DD-PBE0 on HSE06 geometries run on baddeleyite-type hafnium(IV) oxide, substitutional Mo impurity at the Hf site, charge -1, spin 3/2, about C1 symmetry, nucleus: O with 2 Hf at 2.00 to 2.11 Å and 1 Mo at 2.02 Å, 2.02 Å from the atom with the most spin finished: isotropic ¹⁷O hyperfine coupling a = 1.20 MHz, axial ¹⁷O hyperfine coupling b (A∥ = a + 2b) = 1.86 MHz, quadrupole coupling eQVzz/h of ¹⁷O = -1.48 MHz, net spin on the atom (in its Voronoi cell) = 0.092 electrons
DD-PBE0 on HSE06 geometries run on alpha-quartz SiO2 (space group P3221), C on O's site next to Ge on Si's site, charge 0, spin 1, about C1 symmetry, nucleus: O with 1 Si at 1.60 Å and 1 Ge at 1.74 Å, 2.93 Å from the atom with the most spin finished: isotropic ¹⁷O hyperfine coupling a = -4.81 MHz, axial ¹⁷O hyperfine coupling b (A∥ = a + 2b) = -1.20 MHz, quadrupole coupling eQVzz/h of ¹⁷O = -6.22 MHz, net spin on the atom (in its Voronoi cell) = 0.014 electrons